First-principles data

## MnTa3P6O24 [P1, triclinic]
r²SCAN+U results
Vzz at the Mn nucleus: 11.8 ×10²¹ V/m²
EFG asymmetry parameter η at the Mn site: 0.01
absolute value of eQV_zz/h at the manganese nucleus: 93.8 MHz
highest pure quadrupole resonance frequency of manganese: 28.2 MHz